1. ScCo2Sn in P4/mmm, double counting: fixed, bands: pbesol, kelvin: 600: PBEsol+DMFT at 600 K with a fixed double counting magnetic-ion contribution to the states at the poorer edge of the DMFT gap (0 if there is no gap or a wide band sets it) 0.00 %
2. Ti2Au5As2 in #8: r2SCAN+rVV10 ρ_calc 12.92 g/cc, ΔE vs. competing phases 50 meV/atom, energy of cohesion 4.32 eV atom⁻¹, density of states at the Fermi level 0.44 per eV per atom
3. Zn2PN3 in #44: r²SCAN average volume per atom 10.4 A^3/atom
4. Ni3ScF15 in P63: r²SCAN ρ_calc 3.40 g/cc, ΔE vs. competing phases 49 meV/atom, energy of cohesion 3.70 eV atom⁻¹
5. Mg4VO5 in I4/m: r²SCAN shear modulus 128 GPa, modulus of elasticity 308 GPa
6. Cu4ZrO4 in #14: r²SCAN ρ_calc 5.82 g/cc, ΔE vs. competing phases 62 meV/atom, energy of cohesion 5.15 eV atom⁻¹
7. Pd2HfO6 in #58: r²SCAN calculated direct band gap 0.48 eV
8. LiSi3BO8 in #1: G0W0 with the Bethe-Salpeter equation (from r2SCAN) (remark: estimated for the indirect exciton, with the direct one at 8.46 eV) calculated optical gap E_opt from G_0W_0 plus the Bethe-Salpeter equation 8.35 eV
9. ZnFeInO4 in P21/c: r2SCAN+U max. atomic moment 3.84 Bohr magnetons, magnetisation μ0M 0.00 T, energy by which FM order is favored over the best competing order -115 meV per magnetic atom
10. Sc4Fe2NiBe in #166: GGA-PBEsol average volume per atom 15.4 A^3/atom
11. MgMnScO4 in #160: r²SCAN ρ_calc 3.97 g/cc, ΔE vs. competing phases 33 meV/atom, energy of cohesion 5.86 eV atom⁻¹
12. InMoN2 in #164: r2SCAN+rVV10 calculated electronic band gap 0.00 eV